Computed values

According to DFT-r2SCAN, Mg₂Cu intermetallic [Fddd] has a heat of formation of -0.10 eV atom⁻¹. In the lab, Mg2Cu (Fddd) shows a formation enthalpy of -28.8 kJ/mol (298 K).
At the r2SCAN+rVV10 level, Y₃Ge₅Br [I4̄m2] shows a heat of formation of -0.91 eV atom⁻¹.
According to DFT-r2SCAN, ScAlO3 [C2/m] has a heat of formation of -3.57 eV atom⁻¹.
According to DFT-r2SCAN, RhIrB2 [Pmma] has a heat of formation of -0.34 eV atom⁻¹.
At the r2SCAN+rVV10 level, Ba₂₁P₄S₁₄ [C2/m] (ISPIN = 1) shows a heat of formation of -2.05 eV atom⁻¹.
At the DFT-r2SCAN level, KAgF₂ (potassium silver fluoride) [P6₃/mmc] shows a heat of formation of -2.02 eV atom⁻¹.
At the DFT-r2SCAN level, SrSnTe₂ (strontium tin telluride) [R3̄m] shows a heat of formation of -1.10 eV atom⁻¹.
At the DFT-r2SCAN level, FeRh₃Al₄ intermetallic [P4/mmm] shows a heat of formation of -0.92 eV atom⁻¹.